| Compound | Symmetry | Functional | ΔH_f [eV per atom] |
|---|---|---|---|
| BaRuAs | P4/nmm, tetragonal | MACE-MPA-0 (machine-learned potential) | -0.66 |